{"compound": "monoclinic intermetallic Fe4Pt5Zn", "space_group": "C2/m", "method": "r2SCAN meta-GGA", "incompressibility [GPa]": 207}
{"compound": "rhombohedral potassium gadolinium telluride KGdTe2", "space_group": "R-3m", "method": "r²SCAN+rVV10", "incompressibility [GPa]": 31}
{"compound": "tetragonal intermetallic V2Mn4Al3", "space_group": "I4/mmm", "method": "r2SCAN meta-GGA", "incompressibility [GPa]": 101}
{"compound": "rhombohedral intermetallic Ni5Cu3", "space_group": "R-3m", "method": "r2SCAN meta-GGA", "incompressibility [GPa]": 200}